Q: What does r2SCAN meta-GGA give for the neutral point defect V(O) in AuO in P2₁/c (O-rich limit)?
A: The defect formation energy is 1.80 eV.

Task: estimate the r2SCAN meta-GGA result for the neutral point defect V(Pd) in B2 PdSc (Pd-rich limit).
Answer: defect formation energy 2.09 eV

Task: estimate the r2SCAN meta-GGA result for the neutral point defect V(Ga) in GaLaSe₂ in Pm (Ga-rich limit).
Answer: defect formation energy 0.81 eV

Q: What does r2SCAN meta-GGA give for a neutral Cu vacancy in CsCuSe4 in P212121 (Cu-rich)?
A: The defect formation energy is 1.07 eV.

Task: estimate the r2SCAN meta-GGA result for the neutral point defect V(O) in InNbO₄ in P2/c (O-rich limit).
Answer: defect formation energy 4.73 eV

Q: What does r2SCAN+U give for the neutral point defect V(O) in alpha-Co₂O₇P₂ (O-rich limit)?
A: The defect formation energy is 4.38 eV.

Q: What does r2SCAN+rVV10 give for the neutral point defect V(S) in Ag₂HgSSe₃Si in Cm (S-rich limit)?
A: The defect formation energy is 1.74 eV.

Task: estimate the r2SCAN meta-GGA result for a neutral Tb vacancy in RbTbSe4 in P4/nbm (Tb-rich).
Answer: defect formation energy 6.67 eV

Task: estimate the r2SCAN meta-GGA result for the neutral point defect V(Zn) in RhSr₂Zn in P2₁/m (Zn-rich limit).
Answer: defect formation energy 1.09 eV

Q: What does r2SCAN meta-GGA give for the neutral point defect V(Mn) in GeMnNb in P-62m (Mn-rich limit)?
A: The defect formation energy is 1.29 eV.

Q: What does r2SCAN meta-GGA give for the neutral point defect V(Al) in AlMgPt₂ in Fm-3m (Al-rich limit)?
A: The defect formation energy is 2.60 eV.

Q: What does r2SCAN meta-GGA give for the neutral point defect V(Pt) in Pt₂Sr₃Zn in Pnma (Pt-rich limit)?
A: The defect formation energy is 1.95 eV.

Q: What does r2SCAN meta-GGA give for the neutral point defect V(Zn) in As₂BaZn₂ in P-3m1 (Zn-rich limit)?
A: The defect formation energy is 1.91 eV.

Task: estimate the r2SCAN meta-GGA result for the neutral point defect V(Se) in AsCuGa₂Se₂ in I-4m2 (Se-rich limit).
Answer: defect formation energy 2.99 eV

Task: estimate the r2SCAN meta-GGA result for the neutral point defect V(Zn) in CdTe₂Zn in I-42d (Zn-rich limit).
Answer: defect formation energy 2.72 eV

Q: What does r2SCAN meta-GGA give for the neutral point defect V(Ni) in K₂NiP₂ in Cmcm (Ni-rich limit)?
A: The defect formation energy is 1.36 eV.